MgZn3SeSTe2 (space group Pm) | HLE17 | effective mass of electrons 0.19 m_e
rhombohedral BaSrAsBr (space group R3m) | vdW-DF | effective mass of electrons 0.26 m_e
ZnCd3Sb4P4 (space group P1) | r²SCAN | effective mass of electrons 0.21 m_e
orthorhombic BaTeI (space group Immm) | r²SCAN | effective mass of electrons 0.41 m_e
tetragonal ordered KNaSe0.5Te0.5 (space group P4mm) | LAK | effective mass of electrons 0.27 m_e
tetragonal YSeF (space group P4/nmm) | rev-vdW-DF2 | effective mass of electrons 0.39 m_e
hexagonal LiY2C3O9F (space group P-6m2) | LDA | effective mass of electrons 1.18 m_e
cubic K2CaMgF6 (space group Fm-3m) | MVS | effective mass of electrons 0.55 m_e
trigonal Ti2SnS6 (space group P-3m1) | LAK | effective mass of electrons 0.87 m_e
cubic MgTiRhGa (space group F-43m) | LDA | effective mass of electrons 1.62 m_e
tetragonal K2Mg2SbBi (space group P4mm) | HSE06 | effective mass of electrons 0.12 m_e
hexagonal AgCuGa2O4 (space group P-6m2) | r2SCAN-L | effective mass of electrons 0.44 m_e
tetragonal PbCd3Se4 (space group I-42m) | r²SCAN | effective mass of electrons 0.51 m_e
monoclinic HfSn2S5Se (space group Cm) | optB86b-vdW | effective mass of electrons 0.85 m_e
triclinic ordered Zn1.5Cd0.5GaPN4 (space group P1) | PBEsol | effective mass of electrons 0.28 m_e
triclinic Ga2Si2S3O3 (space group P1) | optB88-vdW | effective mass of electrons 0.66 m_e
tetragonal BeAgVO4 (space group I-4) | r2SCAN+D3(BJ) | effective mass of electrons 1.96 m_e
tetragonal AgAlGeS4 (space group I-4) | TM | effective mass of electrons 0.68 m_e
cubic LiTiPdAl (space group F-43m) | WC | effective mass of electrons 2.10 m_e
MgZn7S5Se3 (space group P3m1) | AM05 | effective mass of electrons 0.15 m_e
tetragonal Ca2Li2SeTeF2 (space group P4mm) | vdW-DF | effective mass of electrons 0.38 m_e
monoclinic GaAlS3 (space group Cc) | LDA+SOC | effective mass of electrons 0.30 m_e
monoclinic Sr6Bi3I2Br (space group C2/m) | r2SCAN+D3(BJ)-ATM (remark: doubtful) | effective mass of electrons 0.22 m_e
LiCu3TiS4 (space group P-43m) | HLE17 | effective mass of electrons 2.17 m_e